Computed values

When a neutral vacant F site (Vac_F) (3-fold site) in monoclinic AgMgF4 in P21/c (24-atom supercell, referenced to the pure elements) is calculated with HSE06 (remark: doubtful: it includes the strain energy of another functional's geometry), the E_f is 1.34 eV. When a neutral vacant C site (Vac_C) in monoclinic HfCrCN in Cm (32-atom supercell, referenced to the pure elements) is calculated with r2SCAN, the E_f is 1.74 eV. We ran r2SCAN+rVV10 on a neutral O vacancy (next to 1 Ir) in Ba3CaIr2O9 in P-3m1 (30-atom cell, from the pure elements) (remark: doubtful: it includes the strain energy of another functional's geometry) and found that its E_f is 3.53 eV. We ran vdW-DF-cx on a neutral O vacancy (5-fold site) in Li3BiO4 in P2/c (32-atom cell, from the pure elements) (remark: doubtful: it includes the strain energy of another functional's geometry) and found that its E_f is 2.41 eV. We ran r2SCAN+SOC on a neutral Pt-on-Sn antisite in Pt4Sn in C2/c (30-atom cell, Pt-rich) (remark: doubtful: it includes the strain energy of another functional's geometry) and found that its E_f is 0.60 eV. When neutral S on the Se site (S_Se) in monoclinic Ge3SSeTe in Cm (24-atom supercell, referenced to the pure elements) is calculated with LDA, the E_f is -0.18 eV. When a neutral vacant Ca site (Vac_Ca) in trigonal PtCaP in P-3m1 (54-atom supercell, referenced to the pure elements) is calculated with TM (remark: doubtful: it includes the strain energy of another functional's geometry), the E_f is 3.98 eV. When neutral H in an interstitial position (H_i) in trigonal MoSTe in P3m1 (36-atom supercell, referenced to the pure elements) is calculated with LDA (remark: doubtful: it includes the strain energy of another functional's geometry), the E_f is 0.60 eV. We ran PBEsol on a neutral vacant Sr site (Vac_Sr) in cubic Sr2BaO in Fd-3m (32-atom supercell, referenced to the pure elements) (remark: doubtful) and found that its E_f is 0.34 eV. We ran r2SCAN on a neutral Y vacancy in Ca2YCu2 in P4/mbm (30-atom cell, from the pure elements) and found that its E_f is 1.03 eV. We ran r2SCAN on a neutral vacant Rh site (Vac_Rh) in tetragonal RhCa2 in I4/mcm (Ca-rich case, periodic cell with 24 atoms) and found that its E_f is 0.15 eV. We ran SevenNet-l3i5 (machine-learned potential) on a neutral Te interstitial (Te_i) in trigonal Hg3Cd3S5Te in P3m1 (36-atom supercell, referenced to the pure elements) and found that its E_f is 1.18 eV. We ran PET-OMAD-S (machine-learned potential) on a neutral vacant La site (Vac_La) in tetragonal GaRhLa in P4/nmm (24-atom supercell, referenced to the pure elements) and found that its E_f is 2.53 eV. When a neutral vacant Pd site (Vac_Pd) (site 4 of 7) in orthorhombic Ag3Pd13 in Amm2 (Pd-rich case, periodic cell with 32 atoms) is calculated with PET-OMAD-S (machine-learned potential), the E_f is 1.44 eV. When a neutral vacant Ta site (Vac_Ta) (next to 1 Pd and 13 Ta) in tetragonal PdTa2 in P4/nmm (Ta-rich case, periodic cell with 24 atoms) is calculated with mBEEF (remark: doubtful: it includes the strain energy of another functional's geometry), the E_f is 3.54 eV. We ran HSE06 on neutral Zn on the Sc site (Zn_Sc) (5-fold site) in rhombohedral Zn2Sc2O5 in R3m (36-atom supercell, referenced to the pure elements) (remark: doubtful: it includes the strain energy of another functional's geometry) and found that its E_f is 6.99 eV.